Al₄N₃P (No. 156), at 6 GPa by r²SCAN => unit-cell parameter a 3.232 Å, lattice constant c 10.64 Å, crystal density 3.119 g/cc, average nearest-neighbor distance 1.925 Å, minimum first-shell distance around Al 1.877 Å, longest Al bond length in the first coordination shell 1.937 Å
AlAsInP (No. 160), -1% biaxial strain in the (0001) plane by r²SCAN => unit-cell parameter a 4.055 Å, lattice constant c 20.13 Å, crystal density 4.306 g/cc, average nearest-neighbor distance 2.424 Å, minimum first-shell distance around In 2.518 Å, longest In bond length in the first coordination shell 2.637 Å
thallium(I) orthovanadate (Tl₃VO₄) (No. 44) by r²SCAN => unit-cell parameter a 5.881 Å, b lattice parameter 8.235 Å, lattice constant c 6.495 Å, crystal density 7.686 g/cc, average nearest-neighbor distance 2.013 Å, minimum first-shell distance around V 1.706 Å
Al₂NP (No. 31), -1.5% biaxial strain in the (001) plane by r²SCAN => unit-cell parameter a 3.373 Å, b lattice parameter 6.078 Å, lattice constant c 5.578 Å, crystal density 2.874 g/cc, average nearest-neighbor distance 2.001 Å, minimum first-shell distance around Al 1.891 Å
Mn₃N (No. 187) by GGA-PBEsol => unit-cell parameter a 2.555 Å, lattice constant c 6.329 Å, crystal density 8.303 g/cc, average nearest-neighbor distance 2.052 Å
AsGa₂PSe₆Te₂ (No. 1) by GGA-PBEsol => unit-cell parameter a 6.391 Å, b lattice parameter 6.682 Å, lattice constant c 7.832 Å, crystal density 5.005 g/cc, average nearest-neighbor distance 2.378 Å
LiCdInSe3 (P1) by HSE => unit-cell parameter a 14.11 Å, b lattice parameter 4.237 Å, lattice constant c 6.027 Å, crystal density 4.799 g/cc, average nearest-neighbor distance 2.562 Å, average distance from Cd to its 4 nearest neighbors 2.660 Å
magnesium germanium diphosphide (MgGeP₂) (No. 122) by r²SCAN => unit-cell parameter a 5.757 Å, lattice constant c 10.62 Å, crystal density 3.000 g/cc, average nearest-neighbor distance 2.382 Å, average distance from Ge to its 4 nearest neighbors 2.331 Å; vs expt.: MgGeP2 (sphalerite, F-43m): density 2.92 g/cm³ (298 K, X-ray)